According to r²SCAN+rVV10, Mo(CO)6 adsorbed on a full inhibitor layer of trichloro(propyl)silane (bound by Si(nPr)Cl3 → SiC3H7Cl2* + Cl*; 1.7 per nm²), less one molecule per cell, on clean TiN (100) facet (lateral cell area: 1.78 nm²) (remark: its electronic state is in doubt) has a minimum O(molecule)–Ti(surface) distance of 2.38 Å, a Δz of the precursor's Mo from the undisturbed layer's top heavy atom, positive above it of -1.5 Å and a net Bader charge on the adsorbed molecule of -0.13 e.